Simulation summary

r²SCAN+rVV10 predicts that the rutile IrO₂(100)/cubic LaRu₂(110) interface has a work of separation of 4.11 J/m², a shortest distance across of 1.95 Å and a contact potential of 3.38 eV.

r²SCAN+rVV10 with HSE06 band edges gives SiO₂(100) (P4₁2₁2) on top of trigonal GeO₂(10-11) a valence offset (film less substrate) of 0.358 eV and a conduction offset (film less substrate) of 2.48 eV.

r²SCAN+rVV10 predicts that the orthorhombic NiSi(001)/rhombohedral Ni₃S₂(01-12) interface has a work of separation of 2.80 J/m², a shortest distance across of 2.20 Å and a contact potential of -0.640 eV.

r²SCAN predicts that LiSi2N3 [Cmc21] has a volume of 9.7 Å³/atom.

r²SCAN+rVV10 predicts that the hexagonal BN(0001)/rhombohedral ZrCl₂(0001) interface has a work of separation of 0.311 J/m², a shortest distance across of 3.33 Å and an interface dipole of -0.0326 eV.

r²SCAN+rVV10 predicts that the fcc Ag(111)/hexagonal GaN(11-20) interface (remark: this method failed a lab check: work of separation) has a work of separation of 1.28 J/m².

r²SCAN+rVV10 with HSE06 band edges gives antifluorite Ir₂P(110)/cubic CaS(100), coincidence cell 2 (remark: this method failed a lab check: a barrier's change between two metals on one substrate) an electron barrier of 1.39 eV and a hole barrier of 2.01 eV.

r²SCAN+rVV10 gives the fcc Cu(111)/fcc Ni(111) interface a work of separation of 4.25 J/m², a shortest distance across of 2.49 Å and a contact potential of 0.0822 eV.